{"compound": "MoO2(acac)2 adsorbed on Mo(110)", "system": "acac: acetylacetonate", "method": "rev-vdW-DF2", "remark": "some starts fell apart, so it may be short-lived", "zero-point energy change on adsorption (ΔZPE) [eV]": -0.06, "total net Bader charge summed over the adsorbate atoms [e]": -2.44, "ΔWF on adsorption, 1.75 nm² per adsorbate [eV]": -0.94, "ω_max of the adsorbate (harmonic) [cm-1]": 3110}
{"compound": "Ru(dmbd)(CO)3 adsorbed on Ru(0001)", "system": "dmbd: 2,3-dimethylbutadiene", "method": "rev-vdW-DF2", "remark": "a ligand is bound by another atom than usual; some starts fell apart, so it may be short-lived", "zero-point energy change on adsorption (ΔZPE) [eV]": -0.09, "total net Bader charge summed over the adsorbate atoms [e]": -1.08, "ΔWF on adsorption, 1.59 nm² per adsorbate [eV]": -0.38, "ω_max of the adsorbate (harmonic) [cm-1]": 3132}
{"compound": "CH3CH(CH3)NCHCHNC(CH2)CH3 on the Ni/Si-terminated (111) surface of NiSi", "method": "rev-vdW-DF2", "zero-point energy change on adsorption (ΔZPE) [eV]": 0.07, "total net Bader charge summed over the adsorbate atoms [e]": -2.39, "ΔWF on adsorption, 1.54 nm² per adsorbate [eV]": -0.83, "ω_max of the adsorbate (harmonic) [cm-1]": 3115}